r2SCAN+rVV10 gives acetylacetone (enol) adsorbed on Ge(111), with one Cl on each top Ge atom (coverage 0.80 per nm², intact) a distortion energy of the surface on adsorption of 0.00 eV, an adsorbate distortion energy of 0.00 eV, an interaction energy between the deformed adsorbate and the deformed surface of -0.39 eV and an E_ads,nl (nonlocal dispersion part of the adsorption energy) of -0.26 eV.

r2SCAN+rVV10 gives phenylamine on clean GaSb(110) (coverage 0.63 per nm², intact) a distortion energy of the surface on adsorption of 0.15 eV, an adsorbate distortion energy of 0.06 eV, an interaction energy between the deformed adsorbate and the deformed surface of -1.43 eV and an E_ads,nl (nonlocal dispersion part of the adsorption energy) of -0.30 eV.

r2SCAN+rVV10 predicts that BMe3 adsorbed on bare monoclinic HfO2(-111) (coverage 0.76 per nm², intact) has a distortion energy of the surface on adsorption of 0.28 eV, an adsorbate distortion energy of 1.10 eV, an interaction energy between the deformed adsorbate and the deformed surface of -2.76 eV and an E_ads,nl (nonlocal dispersion part of the adsorption energy) of -0.49 eV.

r2SCAN+rVV10 gives acetic acid on the clean TaC(100) surface (coverage 0.78 per nm², intact) a distortion energy of the surface on adsorption of 0.85 eV, an adsorbate distortion energy of 3.16 eV, an interaction energy between the deformed adsorbate and the deformed surface of -5.37 eV and an E_ads,nl (nonlocal dispersion part of the adsorption energy) of -0.38 eV.